Formula & Symmetry & System & Method & Remark & Result & lab value \\
\hline
MgSe & P4332, #212 & - & r2SCAN+rVV10 & - & density 2.02 g/cm³; energy above competing phases 509 meV/atom; cohesive energy 3.22 eV/atom & MgSe (phase not stated): cohesive energy 662 kJ/mol (heats of formation); MgSe (rock salt, Fm-3m): density 4.21 g/cm³ \\
Sr3YbLu8O16 & Pm & - & hybrid DFT (HSE06) & - & volume 13.9 Å³ per atom & - \\
TiOF & Pca21, #29 & - & r2SCAN+U & - & volume 10.5 Å³ per atom & - \\
CoBa2AsO6 & R-3m, #166 & - & DFT (r2SCAN) & - & theoretical band gap 0.00 eV & - \\
CsAg2TeCl & I4mm & - & DFT (r2SCAN) & - & density 5.37 g/cm³; cohesive energy 2.83 eV/atom & - \\
PaO2H & Fm-3m, #225 & - & hybrid DFT (HSE06) & - & theoretical band gap 1.67 eV & - \\
WCrMnO6 & Pc, #7 & - & r2SCAN+U & - & volume 10.6 Å³ per atom & - \\
Cr2Al3Co3O12 & R-3, #148 & - & r2SCAN+U & - & theoretical least direct gap 2.52 eV & - \\
Eu2NBr & P-3m1, #164 & - & DFT (r2SCAN) & the magnetic order is undecided & net moment 3.50 μB per atom & - \\
Fe2TeO6 & Cm, #8 & - & r2SCAN+rVV10 & - & largest atomic moment 3.79 μB; magnetisation 0.00 T; lead of parallel spins over the best other order -254 meV per magnetic atom & Fe2TeO6 (tetragonal, P42/mnm): ordered moment 4.2 μB (for Fe, neutron diffraction) \\
MoBeO4 & I-4, #82 & - & r2SCAN+U & - & theoretical least direct gap 4.62 eV & - \\
Mg2EuGe2 & P4/mmm, #123 & - & DFT (r2SCAN) & - & net moment 0.00 μB per atom & - \\
wolframite-type VInO4 & - & - & DFT (r2SCAN) & - & density 5.79 g/cm³; energy above competing phases 57 meV/atom; cohesive energy 5.30 eV/atom & VInO4 (phase not stated): density 4.61 g/cm³ (crystalline phase) \\
PdMnF4 & Pmn21, #31 & double counting: following, kelvin: 600 & PBEsol+DMFT at 600 K, paramagnetic & - & paramagnet's gap by DMFT 4.1 eV; paramagnet's largest lasting local moment along one axis by DMFT 4.9 μB; largest instantaneous local moment along one axis by DMFT 4.92 μB & - \\
BeMn3Zr2 & R-3m, #166 & - & DFT (r2SCAN) & - & density 6.27 g/cm³; cohesive energy 4.26 eV/atom; states at Fermi level 0.857 per eV per atom & - \\
La2SbAs & R-3m & - & hybrid DFT (HSE06) & - & theoretical band gap 0.00 eV & - \\
MoRbO3 & Pm-3m, #221 & - & DFT (r2SCAN) & - & largest atomic moment 0.07 μB; magnetisation 0.02 T; size of the spin polarisation at Fermi level 4 % & - \\
CsMn4As3 & P4/mmm & - & DFT (r2SCAN) & - & density 5.04 g/cm³; energy above competing phases -68 meV/atom; cohesive energy 3.36 eV/atom & - \\
Fe4Zr8B & Fd-3m, #227 & - & DFT-PBEsol & - & density 7.25 g/cm³; states at Fermi level 0.93 per eV per atom & - \\
ZrSc2As2Se2 & P21/m, #11 & - & r2SCAN+rVV10 & - & energy of formation -1.58 eV per atom & - \\
Pd2Fe2RbAs2 & C2/m, #12 & - & DFT (r2SCAN) & - & density 6.60 g/cm³; cohesive energy 3.76 eV/atom; states at Fermi level 0.32 per eV per atom & - \\
SnCu4RaSe4 & Amm2, #38 & - & hybrid DFT (HSE06) & - & volume 23.3 Å³ per atom & - \\
FeCs2Cl6 & I4/mmm, #139 & - & r2SCAN+rVV10 & - & volume 28.2 Å³ per atom & - \\
BaRuO4 & Pnma & - & DFT-PBEsol & - & theoretical least direct gap 0.43 eV & - \\
W3Al4Ge2 & C2 & - & DFT (r2SCAN) & - & density 9.90 g/cm³; energy above competing phases 36 meV/atom; cohesive energy 5.20 eV/atom; states at Fermi level 0.27 per eV per atom & - \\
Lu2Se3 & Pbcn, #60 & - & r2SCAN+rVV10 & - & energy of formation -2.03 eV per atom & - \\
KB2PH8 & Imm2 & - & DFT-PBE & - & energy of formation -0.28 eV per atom & - \\
Lu2Po3 & R-3m, #166 & - & HSE06+D3 & - & theoretical least direct gap 1.84 eV; density 9.77 g/cm³; energy above competing phases 53 meV/atom & - \\
V-phase AlSc2Si2 & - & compare: elements & RPBE & - & volume in RPBE 17.86 Å³ per atom; formation energy in RPBE -0.678 eV per atom & - \\
BeB2S4 & I-4, #82 & - & HSE06, on the structure from r2SCAN, of the electrons alone, at long wavelengths & - & refractive index in HSE06 2.415; birefringence in HSE06 0.033 & - \\
IrYSb & Pnma, #62 & - & DFT (r2SCAN) & - & volume 21.2 Å³ per atom & - \\
NaCoF4 & Fdd2 & - & r2SCAN+U & - & volume 12.2 Å³ per atom & - \\